formula & space group & case & theory & remark & result \\
\hline
hexagonal TiZnGa & P-6m2 & - & GGA-PBEsol & - & electronic density of states near the Fermi level (within about 0.4 eV) 0.480 states/eV per atom \\
Ti4Ni4Ge3Si5 & Pm & Mn substituting for Ni (site 1 of 4), 1 in 8 & r2SCAN+rVV10 & - & electronic density of states near the Fermi level (within about 0.4 eV) 0.603 states/eV per atom \\
trigonal SrY$_2$S$_3$ & P-3m1 & sulfur-site phosphorus (P$_\text{S}$) (next to 6 Y), 1 out of 12 & HSE12s & - & electronic density of states near the Fermi level (within about 0.4 eV) 0.249 states/eV per atom \\
monoclinic Sb$_4$As$_2$Te$_3$Se & Cm & - & vdW-DF2 & - & electronic density of states near the Fermi level (within about 0.4 eV) 0.209 states/eV per atom \\
rhombohedral Ca$_2$RhZn$_3$ & R-3m & neutral rhodium vacancy (V$_\text{Rh}$), 24 atoms per supercell & r2SCAN-L & - & electronic density of states near the Fermi level (within about 0.4 eV) 0.559 states/eV per atom \\
TaTiCo3Ru3 & Pm & - & BEEF-vdW & - & electronic density of states near the Fermi level (within about 0.4 eV) 1.250 states/eV per atom \\
monoclinic Mg$_4$Pt$_2$PdZn & C2/m & - & r²SCAN & - & electronic density of states near the Fermi level (within about 0.4 eV) 0.319 states/eV per atom \\
MgSc5Se6 & C2/m & neutral Se interstitial, 36-atom cell & HISS & - & electronic density of states near the Fermi level (within about 0.4 eV) 0.348 states/eV per atom \\
infinite-layer CaCuO$_2$ & - & oxygen-site phosphorus (P$_\text{O}$), 1 out of 16 & HSE06 & - & electronic density of states near the Fermi level (within about 0.4 eV) 0.159 states/eV per atom \\
triclinic Pd$_8$Al$_7$Ir & P1 & closely spaced dopants & HISS & - & electronic density of states near the Fermi level (within about 0.4 eV) 0.265 states/eV per atom \\
Ta2Mo2S3Se5 & P3m1 & neutral S-on-Se antisite (site 1 of 5), 48-atom cell & r2SCAN+SOC & - & electronic density of states near the Fermi level (within about 0.4 eV) 0.345 states/eV per atom \\
fcc Pt & - & - & WC & - & electronic density of states near the Fermi level (within about 0.4 eV) 1.553 states/eV per atom \\
A15 V$_3$Sn & Pm-3n & tin-site rhodium (Rh$_\text{Sn}$), 1 out of 8 & vdW-DF2 & - & electronic density of states near the Fermi level (within about 0.4 eV) 1.284 states/eV per atom \\
tetragonal Zr$_5$GaSn$_2$ & I4/mcm & - & HSE06 & - & electronic density of states near the Fermi level (within about 0.4 eV) 0.717 states/eV per atom \\
hexagonal Nb$_3$MoN$_4$ & P-6m2 & - & r2SCAN+SOC & - & electronic density of states near the Fermi level (within about 0.4 eV) 0.319 states/eV per atom \\
monoclinic Sr$_3$Pt$_7$Au$_2$ & C2/m & gold-site indium (In$_\text{Au}$), 1 out of 6 & HSE06 & - & electronic density of states near the Fermi level (within about 0.4 eV) 0.403 states/eV per atom \\
trigonal FeNiAs & P31m & neutral arsenic vacancy (V$_\text{As}$) (next to 6 Fe and 3 Ni), 27 atoms per supercell & HSE06 & not the ground state & electronic density of states near the Fermi level (within about 0.4 eV) 0.307 states/eV per atom; spin polarization near the Fermi level -0.22 %; net μ$_{spin}$ per cell 27.63 μ_B; maximum spin magnetic moment on a single atom 3.323 μ_B \\
monoclinic Rh$_5$NiIn$_6$ & P2/m & - & r2SCAN+rVV10 & - & electronic density of states near the Fermi level (within about 0.4 eV) 0.395 states/eV per atom \\
tetragonal SrRhSn & P4/nmm & neutral rhodium vacancy (V$_\text{Rh}$), 24 atoms per supercell & TASK & - & electronic density of states near the Fermi level (within about 0.4 eV) 0.628 states/eV per atom \\
triclinic La$_6$BiSb$_3$Te$_2$ & P-1 & lanthanum-site barium (Ba$_\text{La}$) (next to 1 Bi, 3 Sb and 2 Te), 1 out of 18 & WC & - & electronic density of states near the Fermi level (within about 0.4 eV) 0.368 states/eV per atom \\
orthorhombic NiSi & Pmmn & - & r²SCAN & - & electronic density of states near the Fermi level (within about 0.4 eV) 0.260 states/eV per atom \\
SrIr2Zn & R-3m & neutral Ir vacancy, 32-atom cell & optPBE-vdW & - & electronic density of states near the Fermi level (within about 0.4 eV) 0.665 states/eV per atom \\
hexagonal Hf$_6$GaSb$_2$ & P-62m & - & WC & - & electronic density of states near the Fermi level (within about 0.4 eV) 0.401 states/eV per atom \\
triclinic Co$_4$Sb$_4$Te$_3$S & P1 & - & GGA-PBEsol & doubtful: the average over energy may be far from the value at the Fermi level itself, and can even change the other way & electronic density of states near the Fermi level (within about 0.4 eV) 0.364 states/eV per atom \\
tetragonal TaMoN & P4/nmm & tantalum-site lanthanum (La$_\text{Ta}$), 1 out of 8 & GGA-PBEsol & - & electronic density of states near the Fermi level (within about 0.4 eV) 0.298 states/eV per atom \\
LaAgZn2 & Fm-3m & - & r2SCAN+SOC & - & electronic density of states near the Fermi level (within about 0.4 eV) 0.437 states/eV per atom \\
tetragonal Au$_5$AgSb & P4/mmm & antimony-site silicon (Si$_\text{Sb}$), 1 out of 4 & HSE06 & doubtful & electronic density of states near the Fermi level (within about 0.4 eV) 0.270 states/eV per atom \\
rhombohedral LuLaO$_2$ & R-3m & - & HSEsol & - & electronic density of states near the Fermi level (within about 0.4 eV) 0.161 states/eV per atom \\
Ag2Ti2HfS6 & P-31m & - & GGA-PBEsol & - & electronic density of states near the Fermi level (within about 0.4 eV) 0.534 states/eV per atom \\
Cr3Si-type Mo$_3$Pt & - & platinum-site copper (Cu$_\text{Pt}$), 1 out of 8 & GGA-PBEsol & - & electronic density of states near the Fermi level (within about 0.4 eV) 0.935 states/eV per atom \\
tetragonal Mg$_2$Sc$_3$Ag & P4/mmm & neutral magnesium vacancy (V$_\text{Mg}$), 24 atoms per supercell & LDA & - & electronic density of states near the Fermi level (within about 0.4 eV) 1.263 states/eV per atom \\
tetragonal CaZr$_2$Pd$_9$ & P4/mmm & zirconium-site molybdenum (Mo$_\text{Zr}$), 1 out of 4 & HSE06 & - & electronic density of states near the Fermi level (within about 0.4 eV) 0.209 states/eV per atom \\